Simulation summary

1. GdHIF [R-3m, no. 166]: r²SCAN+rVV10 shifted to the HSE06 gap refractive index perpendicular to the c axis at 589 nm 2.13, index of refraction for c-polarized light (589 nm) 2.09
2. CuNb3O8 [P21/c, no. 14]: r²SCAN shifted to the HSE06 gap n (λ = 589 nm, E nearly ⊥ bc) 2.93, index of refraction at 589 nm for light polarized 7° from the c-axis 3.23, refractive index for 589 nm light polarised parallel to the b-axis 3.19
3. Rb3DyTm2Te6 [C2/m, no. 12]: r²SCAN+rVV10 shifted to the HSE06 gap RI (λ = 589 nm, ⊥ ab plane) 2.56, real part of the refractive index for E ∥ a at 589 nm 2.81, refractive index for 589 nm light polarised parallel to the b-axis 2.81
4. Rb2AgInBr6 [P21/c]: r²SCAN+rVV10 shifted to the HSE06 gap refractive index at 589 nm in a direction 5° from the a axis 2.10, refractive index for 589 nm light polarised parallel to the b-axis 2.10, refractive index at 589 nm nearly normal to the ab plane 2.12
5. K4SI2 [I4/mmm, no. 139]: r²SCAN+rVV10 shifted to the HSE06 gap refractive index perpendicular to the c axis at 589 nm 1.74, index of refraction for c-polarized light (589 nm) 1.75
6. BiFe2InO6 [R3, no. 146]: r²SCAN+U shifted to the HSE06 gap refractive index perpendicular to the c axis at 589 nm 2.57, index of refraction for c-polarized light (589 nm) 2.44
7. Ca2GeAs2 [P21/c, no. 14]: r²SCAN shifted to the HSE06 gap refractive index at 589 nm in a direction 4° from the a axis 2.92, refractive index for 589 nm light polarised parallel to the b-axis 3.46, refractive index at 589 nm nearly normal to the ab plane 4.35
8. Rb2VCl5 [Fmm2]: r²SCAN+U+rVV10 shifted to the HSE06 gap real part of the refractive index for E ∥ a at 589 nm 1.71, refractive index for 589 nm light polarised parallel to the b-axis 1.67, index of refraction for c-polarized light (589 nm) 1.68
9. K6PdAs2 [R-3m, no. 166]: r²SCAN+rVV10 shifted to the HSE06 gap refractive index perpendicular to the c axis at 589 nm 2.48, index of refraction for c-polarized light (589 nm) 2.68
10. C9H11NO3S [P21/m, no. 11]: r²SCAN+rVV10 shifted to the HSE06 gap refractive index for 589 nm light polarised parallel to the b-axis 1.54, refractive index at 589 nm in a direction 15° from the a axis 1.88, index of refraction at 589 nm for light polarized 32° from the c-axis 1.95
11. Cu2Ga2Te3S [C2, no. 5]: r²SCAN+rVV10 shifted to the HSE06 gap index of refraction at 589 nm for light polarized 50° from the c-axis 3.60, refractive index for 589 nm light polarised parallel to the b-axis 3.66, refractive index at 589 nm in a direction 24° from the a axis 3.77
12. M'-type lutetium tantalate: r²SCAN shifted to the HSE06 gap index of refraction at 589 nm for light polarized 14° from the c-axis 2.06, refractive index for 589 nm light polarised parallel to the b-axis 2.07, refractive index at 589 nm in a direction 20° from the a axis 2.17